We ran r2SCAN ΔSCF on r2SCAN+rVV10 geometries on a surface Rh atom (bonded to 9 Rh, and to Si of the adsorbate; level with the adsorbate-free surface's top heavy atom; one of 2 alike) beside reacted SiBr4 (split into BrSi (on Rh) and 3 × Br (on Rh)) on pristine Rh(111) (θ = 1.01 nm⁻²) (remark: its lab check passed, but had no case like this; other products may be lower) and found that its Rh 3d5/2 BE (vs. EF, one-point calibration to experiment) is 306.97 eV, its rhodium 3d5/2 core-electron binding energy shift (ΔCEBE) from the same level in the substrate is -0.25 eV, its Rh 3d5/2 initial-state shift vs. the substrate line is -0.47 eV and its core-hole screening contribution to the Rh 3d5/2 BE shift relative to the substrate signal is 0.22 eV.